Relaxed structures from a DFT study of these cases:
- the etch step (*Ge)(*Si)(*SiF)GeF + F2(g) → (*Ge)(*Si)GeF2 + *SiF2 (F2 breaking the Ge-Si dimer bond) on Si0.5Ge0.5(100)-(2×1), with one F on each dimer atom
- the etch step F2(g) → F (on a further Ge and a further Si) + F (on the site's neighbour Si), with the surface's Ge-Si parted (the first reaction of F2 near the Ge-Si dimer bond of (*Ge)(*Si)(*SiF)GeF) on Si0.5Ge0.5(100)-(2×1), with one F on each dimer atom

They can include metastable forms, forms that only their symmetry keeps from distorting, and reference structures, such as a clean host or a free molecule. Many lattices were held, and may come from another functional. Learned potentials proposed many of the starting structures, and made any amorphous part.

A slab (10 F, 28 Ge, 16 H and 28 Si atoms), relaxed in r2SCAN+rVV10 with the first 32 atoms held:
82
Lattice="11.0667 0 0 0 11.0667 0 0 0 25" pbc="T T F"
H 3.598 0.842 6.015
H 9.121 0.841 6.005
H 4.704 1.916 6.021
H 10.257 1.954 6.036
H 0.807 3.582 6.037
H 6.372 3.599 6.016
H 1.93 4.685 6.029
H 7.483 4.721 6.046
H 9.133 6.326 6.044
H 3.584 6.371 6
H 4.724 7.489 6.036
H 10.237 7.505 6.044
H 0.831 9.102 6.049
H 6.342 9.119 6.042
H 1.928 10.234 6.016
H 7.467 10.225 6.018
Ge 2.767 0 6.959
Ge 8.3 0 6.959
Si 0 2.767 6.959
Ge 5.533 2.767 6.959
Ge 2.767 5.533 6.959
Si 8.3 5.533 6.959
Si 0 8.3 6.959
Si 5.533 8.3 6.959
Si 1.383 1.383 8.343
Ge 6.917 1.383 8.343
Si 4.15 4.15 8.343
Ge 9.683 4.15 8.343
Si 1.383 6.917 8.343
Si 6.917 6.917 8.343
Ge 4.15 9.683 8.343
Ge 9.683 9.683 8.343
Si 2.725 2.809 9.672
Si 0.051 5.518 9.708
Ge 5.537 5.526 9.732
Ge 2.747 8.282 9.745
Si 8.264 8.298 9.688
Si 5.546 11.053 9.722
Ge 0.002 0.04 9.77
Ge 8.329 2.741 9.791
Ge 4.115 1.396 11.002
Ge 9.668 6.904 11.009
Si 1.368 4.127 11.125
Si 6.935 4.155 11.084
Si 1.396 9.698 11.083
Si 9.714 1.399 11.227
Ge 4.153 6.917 11.213
Ge 6.915 9.668 11.158
Ge 5.534 2.775 12.417
Si 8.282 5.533 12.382
Ge 11.056 8.324 12.422
Si 2.767 11.063 12.38
Si 0.036 2.766 12.564
Ge 2.722 5.49 12.611
Si 5.538 8.306 12.611
Ge 8.343 11.06 12.635
Si 1.425 1.298 13.827
Si 6.956 6.847 13.825
Si 4.119 9.769 13.82
Ge 9.664 4.223 13.873
Ge 6.839 1.397 13.973
Ge 4.207 4.115 13.986
Ge 1.301 6.949 13.98
Si 9.768 9.645 13.958
Si 5 0.423 15.143
Ge 3.26 2.168 15.121
Ge 7.762 3.336 15.134
Si 6.05 5.115 15.14
Ge 8.777 7.771 15.085
Ge 2.286 8.89 15.081
Si 0.505 10.616 15.113
Si 10.526 6.03 15.182
F 0.165 0.005 16.603
F 5.713 5.561 16.632
F 5.35 11.046 16.633
F 10.866 5.593 16.675
F 8.126 8.185 16.664
F 2.907 8.529 16.685
F 2.749 2.542 16.751
F 8.229 2.966 16.778
F 0.7 8.343 17.612
F 10.349 8.365 17.625

A slab (10 F, 28 Ge, 16 H and 28 Si atoms), relaxed in r2SCAN+rVV10 with the first 32 atoms held:
82
Lattice="11.0667 0 0 0 11.0667 0 0 0 25" pbc="T T F"
H 3.598 0.842 6.015
H 9.121 0.841 6.005
H 4.704 1.916 6.021
H 10.257 1.954 6.036
H 0.807 3.582 6.037
H 6.372 3.599 6.016
H 1.93 4.685 6.029
H 7.483 4.721 6.046
H 9.133 6.326 6.044
H 3.584 6.371 6
H 4.724 7.489 6.036
H 10.237 7.505 6.044
H 0.831 9.102 6.049
H 6.342 9.119 6.042
H 1.928 10.234 6.016
H 7.467 10.225 6.018
Ge 2.767 0 6.959
Ge 8.3 0 6.959
Si 0 2.767 6.959
Ge 5.533 2.767 6.959
Ge 2.767 5.533 6.959
Si 8.3 5.533 6.959
Si 0 8.3 6.959
Si 5.533 8.3 6.959
Si 1.383 1.383 8.343
Ge 6.917 1.383 8.343
Si 4.15 4.15 8.343
Ge 9.683 4.15 8.343
Si 1.383 6.917 8.343
Si 6.917 6.917 8.343
Ge 4.15 9.683 8.343
Ge 9.683 9.683 8.343
Si 2.727 2.807 9.678
Si 0.055 5.513 9.713
Ge 5.547 5.523 9.726
Ge 2.737 8.287 9.743
Si 8.262 8.299 9.685
Si 5.537 11.06 9.724
Ge 0.006 0.033 9.767
Ge 8.327 2.75 9.788
Ge 4.1 1.383 11.02
Ge 9.673 6.916 11.009
Si 1.36 4.114 11.134
Si 6.939 4.16 11.099
Si 1.398 9.701 11.101
Ge 6.911 9.667 11.15
Si 9.731 1.419 11.2
Ge 4.144 6.905 11.186
Si 2.742 0.001 12.419
Ge 5.522 2.782 12.419
Si 8.315 5.538 12.394
Ge 11.04 8.33 12.443
Ge 8.33 0.039 12.589
Si 0.087 2.696 12.576
Ge 2.724 5.491 12.597
Si 5.504 8.31 12.582
Ge 9.676 4.156 13.841
Si 6.852 6.768 13.787
Si 4.12 9.768 13.836
Si 1.319 1.133 13.918
Si 9.826 9.783 13.923
Ge 6.832 1.406 13.972
Ge 4.152 4.071 13.993
Ge 1.374 7.021 13.963
Ge 8.338 8.226 14.94
Si 4.991 0.436 15.135
Ge 3.176 2.11 15.091
Ge 7.763 3.33 15.138
Si 5.994 5.054 15.156
Si 10.866 5.725 15.172
Ge 2.321 8.937 15.18
Si 0.351 10.421 15.552
F 9.677 6.756 15.757
F 0.379 5.09 16.495
F 7.738 8.675 16.491
F 5.349 0 16.627
F 0.159 0.588 16.556
F 5.705 5.548 16.642
F 10.898 9.271 16.612
F 2.798 2.526 16.748
F 2.967 8.317 16.686
F 8.232 3.007 16.79

A slab (10 F, 28 Ge, 16 H and 28 Si atoms), relaxed in r2SCAN+rVV10 with the first 32 atoms held:
82
Lattice="11.0667 0 0 0 11.0667 0 0 0 25" pbc="T T F"
H 3.598 0.842 6.015
H 9.121 0.841 6.005
H 4.704 1.916 6.021
H 10.257 1.954 6.036
H 0.807 3.582 6.037
H 6.372 3.599 6.016
H 1.93 4.685 6.029
H 7.483 4.721 6.046
H 9.133 6.326 6.044
H 3.584 6.371 6
H 4.724 7.489 6.036
H 10.237 7.505 6.044
H 0.831 9.102 6.049
H 6.342 9.119 6.042
H 1.928 10.234 6.016
H 7.467 10.225 6.018
Ge 2.767 0 6.959
Ge 8.3 0 6.959
Si 0 2.767 6.959
Ge 5.533 2.767 6.959
Ge 2.767 5.533 6.959
Si 8.3 5.533 6.959
Si 0 8.3 6.959
Si 5.533 8.3 6.959
Si 1.383 1.383 8.343
Ge 6.917 1.383 8.343
Si 4.15 4.15 8.343
Ge 9.683 4.15 8.343
Si 1.383 6.917 8.343
Si 6.917 6.917 8.343
Ge 4.15 9.683 8.343
Ge 9.683 9.683 8.343
Si 2.724 2.805 9.673
Si 0.051 5.512 9.707
Ge 5.542 5.525 9.731
Ge 2.749 8.284 9.743
Si 8.26 8.297 9.686
Si 5.541 11.055 9.721
Ge 0.001 0.047 9.769
Ge 8.329 2.747 9.791
Ge 4.11 1.393 11.01
Ge 9.662 6.895 11.002
Si 1.363 4.116 11.127
Si 6.941 4.159 11.092
Si 1.403 9.709 11.077
Si 9.718 1.413 11.227
Ge 4.158 6.917 11.207
Ge 6.909 9.67 11.153
Si 2.759 -0.001 12.403
Ge 5.536 2.775 12.415
Si 8.289 5.533 12.403
Ge 11.056 8.324 12.384
Ge 8.337 0.008 12.613
Si 0.036 2.767 12.588
Ge 2.728 5.478 12.589
Si 5.537 8.307 12.608
Si 6.948 6.853 13.835
Si 4.124 9.763 13.832
Si 1.414 1.294 13.869
Ge 9.671 4.229 13.915
Ge 1.305 6.944 13.926
Si 9.763 9.648 13.901
Ge 6.846 1.403 13.97
Ge 4.201 4.109 13.979
Si 5.013 0.422 15.141
Ge 3.271 2.165 15.132
Ge 7.75 3.341 15.148
Si 6.035 5.117 15.136
Ge 8.783 7.801 15.053
Ge 2.277 8.862 15.057
Si 0.498 10.559 15.087
Si 10.529 6.089 15.155
F 5.686 5.559 16.627
F 0.146 10.835 16.622
F 5.371 11.049 16.63
F 10.874 5.84 16.695
F 8.288 8.226 16.676
F 2.729 8.491 16.706
F 2.833 2.548 16.78
F 8.15 2.966 16.807
F 11.02 2.094 16.885
F 11.052 3.503 16.933

A slab (10 F, 28 Ge, 16 H and 28 Si atoms), relaxed in r2SCAN+rVV10 with the first 32 atoms held:
82
Lattice="11.0667 0 0 0 11.0667 0 0 0 25" pbc="T T F"
H 3.598 0.842 6.015
H 9.121 0.841 6.005
H 4.704 1.916 6.021
H 10.257 1.954 6.036
H 0.807 3.582 6.037
H 6.372 3.599 6.016
H 1.93 4.685 6.029
H 7.483 4.721 6.046
H 9.133 6.326 6.044
H 3.584 6.371 6
H 4.724 7.489 6.036
H 10.237 7.505 6.044
H 0.831 9.102 6.049
H 6.342 9.119 6.042
H 1.928 10.234 6.016
H 7.467 10.225 6.018
Ge 2.767 0 6.959
Ge 8.3 0 6.959
Si 0 2.767 6.959
Ge 5.533 2.767 6.959
Ge 2.767 5.533 6.959
Si 8.3 5.533 6.959
Si 0 8.3 6.959
Si 5.533 8.3 6.959
Si 1.383 1.383 8.343
Ge 6.917 1.383 8.343
Si 4.15 4.15 8.343
Ge 9.683 4.15 8.343
Si 1.383 6.917 8.343
Si 6.917 6.917 8.343
Ge 4.15 9.683 8.343
Ge 9.683 9.683 8.343
Si 2.724 2.806 9.672
Si 0.051 5.514 9.706
Ge 5.539 5.527 9.73
Ge 2.75 8.283 9.745
Si 8.259 8.299 9.687
Si 5.542 11.054 9.721
Ge 0.001 0.043 9.768
Ge 8.328 2.745 9.791
Ge 4.111 1.392 11.009
Ge 9.663 6.899 11.002
Si 1.366 4.122 11.124
Si 6.937 4.16 11.087
Si 1.401 9.705 11.08
Si 9.716 1.406 11.225
Ge 4.158 6.919 11.212
Ge 6.907 9.668 11.157
Ge 5.535 2.776 12.413
Si 8.282 5.539 12.392
Ge 11.056 8.323 12.396
Si 2.762 11.062 12.399
Ge 8.337 0 12.619
Si 0.036 2.767 12.571
Ge 2.728 5.485 12.598
Si 5.536 8.307 12.618
Si 6.955 6.854 13.842
Si 4.117 9.762 13.841
Si 1.419 1.303 13.851
Ge 9.666 4.224 13.882
Ge 1.303 6.946 13.944
Si 9.763 9.644 13.917
Ge 6.842 1.4 13.968
Ge 4.206 4.113 13.98
Si 5.008 0.425 15.143
Ge 3.268 2.17 15.127
Ge 7.761 3.337 15.136
Si 6.045 5.113 15.138
Ge 8.795 7.784 15.073
Ge 2.262 8.877 15.075
Si 0.489 10.593 15.088
Si 10.535 6.049 15.16
F 5.699 5.55 16.631
F 0.123 10.953 16.601
F 5.368 11.059 16.634
F 10.875 5.698 16.675
F 8.288 8.217 16.69
F 2.717 8.507 16.723
F 2.8 2.559 16.766
F 8.216 2.968 16.783
F 0.004 2.13 17.556
F 0.114 3.41 18.119
